Calculations on the Sn$_{\mathrm{Si}}$ defect in sinoite (disilicon dinitride oxide) (charge state -1, total spin 1/2, approximate point group C1) with DD-PBE0 on HSE06 geometries (remark: this charge is never the stable one) yield a total net spin on nitrogen atoms of 0.29 electrons, a total net spin on oxygen atoms of 0.23 electrons, a total net spin on silicon atoms of 0.03 electrons and a total net spin on tin atoms of 0.45 electrons.

Calculations on the N$_{\mathrm{O}}$-N$_{\mathrm{O}}$ complex in B4 zinc(II) oxide (spin-1/2 center with charge -1, near-Cs symmetry) with PBEsol on HSE06 geometries yield a total net spin on nitrogen atoms of 0.64 electrons, a total net spin on oxygen atoms of 0.15 electrons and a total net spin on zinc atoms of 0.21 electrons.

Calculations on the N$_{\mathrm{O}}$ defect in cubic yttria (space group No. 206) (charge state 0, total spin 1/2, approximate point group C1) with PBEsol on HSE06 geometries yield a total net spin on nitrogen atoms of 0.78 electrons, a total net spin on oxygen atoms of 0.19 electrons and a total net spin on yttrium atoms of 0.03 electrons.

With r2SCAN on HSE06 geometries, we obtain for Sb on Si's site next to interstitial N in diamond cubic Si (space group Fd-3m) (charge +1, spin 1/2, about Cs symmetry) (remark: sensitive to the k-mesh) a total net spin on nitrogen atoms of 0.02 electrons, a total net spin on antimony atoms of 0.04 electrons and a total net spin on silicon atoms of 0.94 electrons.

Calculations on the P$_{\mathrm{Si}}$ defect in β-silicon nitride (charge state -2, total spin 1/2, approximate point group C1) with DD-PBE0 on HSE06 geometries (remark: this charge is never the stable one) yield a total net spin on nitrogen atoms of 0.32 electrons, a total net spin on phosphorus atoms of 0.57 electrons and a total net spin on silicon atoms of 0.11 electrons.

With PBEsol on HSE06 geometries, we obtain for the N$_{\mathrm{i}}$ defect in monoclinic zirconium dioxide (space group No. 14) (charge state +2, total spin 1/2, approximate point group C1) a total net spin on nitrogen atoms of 0.60 electrons, a total net spin on oxygen atoms of 0.37 electrons and a total net spin on zirconium atoms of 0.04 electrons.

Calculations on the N$_{\mathrm{O}}$ defect in anatase titania (q = 0, S = 1/2, approximately C_2v symmetry) with DD-PBE0 on HSE06 geometries (remark: this charge is never the stable one) yield a total net spin on nitrogen atoms of 0.81 electrons, a total net spin on oxygen atoms of 0.22 electrons and a total net spin on titanium atoms of -0.03 electrons.

With r2SCAN on HSE06 geometries, we obtain for the N$_{\mathrm{O}}$ defect in zircon-type ZrSiO$_{4}$ (spin-1/2 center with charge 0, near-Cs symmetry) a total net spin on nitrogen atoms of 0.85 electrons, a total net spin on oxygen atoms of 0.16 electrons, a total net spin on silicon atoms of 0.01 electrons and a total net spin on zirconium atoms of -0.02 electrons.

Calculations on the N$_{\mathrm{O}}$ defect in rutile stannic oxide (q = 0, S = 1/2, approximately C_2v symmetry) with r2SCAN on HSE06 geometries yield a total net spin on nitrogen atoms of 0.92 electrons, a total net spin on oxygen atoms of 0.10 electrons and a total net spin on tin atoms of -0.02 electrons.